DFT results

## non-crystalline Ga-Zn oxide of metal composition Ga:Zn = 2:1, O atom (bonded to 2 Ga and 1 Zn; 2.19 Å from the defect) at interstitial H (charge -1; as a hydroxyl; nearest metals Ga at 2.4 Å, Zn at 2.5 Å, Ga at 2.7 Å, Zn at 2.8 Å and Ga at 2.9 Å)
HSE06 on r2SCAN geometries results
remark: such values missed their lab check; a learned potential made the glass; metals trap two of the electrons; includes a lasting rearrangement of the glass
¹⁷O NMR quadrupolar coupling parameter C_Q: 5.32 MHz

## non-crystalline In-Zn oxide of metal composition In:Zn = 2:1, O atom (bonded to 1 In and 3 Zn at 1.99 to 2.15 Å), no defects, quench #5
r2SCAN with semicore states results
remark: such values missed their lab check; a learned potential made the glass
¹⁷O NMR quadrupolar coupling parameter C_Q: -3.19 MHz

## amorphous In-Ga-Zn oxide (In:Ga:Zn = 2:1:2), O atom (bonded to 1 In, 1 Ga and 2 Zn at 1.86 to 2.25 Å), defect-free, quenched sample 7
LAK on r2SCAN geometries results
remark: such values missed their lab check; a learned potential made the glass
¹⁷O NMR quadrupolar coupling parameter C_Q: 1.58 MHz

## amorphous InGaZnO4 of low density (4.75 g/cm³), O atom (bonded to 1 In, 1 Ga and 1 Zn; 3.92 Å from the defect) at interstitial H (charge +1; as a hydroxyl; nearest metals Ga at 2.4 Å, Zn at 2.6 Å, In at 2.7 Å, Ga at 3.2 Å and Zn at 3.3 Å)
LAK on r2SCAN geometries results
remark: such values missed their lab check; a learned potential made the glass; includes a lasting rearrangement of the glass
¹⁷O NMR quadrupolar coupling parameter C_Q: 5.09 MHz